First-principles data

Within DFT (PBEsol), monoclinic SrMgP2O7 (C2) (remark: doubtful) is found to have a hole effective mass m_h* harmonically averaged over directions of 3.219 m_0.
Sc2In3GaN6 (C2/m) was studied in DFT (r2SCAN) (remark: doubtful), where its hole effective mass m_h* harmonically averaged over directions equals 0.478 m_0.